DFT results

r²SCAN run on tetragonal W2CrMn5B2 (space group #127) finished: computed energy gap = 0.0 eV
HSE06 run on trigonal VMo2Se2S4 (space group #156) finished: computed energy gap = 0.9 eV
HSE06 run on orthorhombic YSc2O4 (space group #63) finished: computed energy gap = 0.0 eV
HSE06 run on monoclinic C7H9NO (space group #7) finished: computed energy gap = 4.7 eV
HSE06 run on monoclinic La2MnGaO6 (space group #14) finished: computed energy gap = 2.5 eV
r2SCAN+U run on rhombohedral chromia (Cr2O3) (space group #148) finished: computed energy gap = 2.5 eV; vs experiment: Cr2O3 (R-3c): band gap 3.4 eV
r²SCAN run on tetragonal MgRh4Zn2Al (space group #123) finished: computed energy gap = 0.0 eV
r²SCAN run on triclinic Ca2LaRuO6 (space group #2) finished: computed energy gap = 1.3 eV
r2SCAN+U run on monoclinic Rb2CuV2O4(PO4)2 (space group #14) finished: computed energy gap = 2.5 eV
HSE06 run on orthorhombic magnesium plumbide (Mg2Pb) (space group #62) finished: computed energy gap = 0.0 eV
HSE06 run on monoclinic Rb4K5As3 (space group #12) finished: computed energy gap = 0.1 eV
HSE06 run on RbInUBr6 (space group P-31c) finished: computed energy gap = 2.5 eV
r²SCAN run on orthorhombic BaIn (space group #65) finished: computed energy gap = 0.0 eV
HSE06 run on trigonal Cs3RbZn2Cl8 (space group #164) finished: computed energy gap = 6.1 eV
HSE06 run on monoclinic Mn2ScTaO6 (space group #14) finished: computed energy gap = 4.3 eV
r2SCAN+rVV10 run on rhombohedral HgBiAs (space group #160) finished: computed energy gap = 0.0 eV
HSE06 run on monoclinic Pd7Pt3 (space group #12) finished: computed energy gap = 0.0 eV
HSE06 run on rhombohedral K3NaMgCl6 (space group #167) finished: computed energy gap = 6.6 eV
HSE06 run on GaAlCrF6 (space group C2) finished: computed energy gap = 4.2 eV
r²SCAN run on Rb5VO4F2 (space group Amm2) finished: computed energy gap = 4.2 eV
r²SCAN run on TaAu2Zn (space group P4/mmm) finished: computed energy gap = 0.0 eV
HSE06 run on HgMnO3 (space group P-1) finished: computed energy gap = 2.5 eV
r2SCAN+rVV10 run on CsTl2Br4 (space group Cmcm) finished: computed energy gap = 0.0 eV
r²SCAN run on orthorhombic Sr4In5Sn6 (space group #36) finished: computed energy gap = 0.0 eV
HSE06 run on Ce4S3Cl (space group Cmmm) finished: computed energy gap = 0.0 eV
HSE06 run on Sr2SnAsP (space group P21/m) finished: computed energy gap = 0.8 eV
HSE06 run on monoclinic Na2CdPtO4 (space group #10) finished: computed energy gap = 2.2 eV
HSE06 run on triclinic C16H28CuN2O10S4 (space group #2) finished: computed energy gap = 1.6 eV
r²SCAN run on orthorhombic La2Pd2Pt6P (space group #38) finished: computed energy gap = 0.0 eV
r²SCAN run on tetragonal CaIr2Ge2 (space group #129) finished: computed energy gap = 0.0 eV
r2SCAN+rVV10 run on triclinic C8H10Br3Cu2NO2 (space group #2) finished: computed energy gap = 0.2 eV
r²SCAN run on orthorhombic Sr2CuTiS5 (space group #36) finished: computed energy gap = 0.0 eV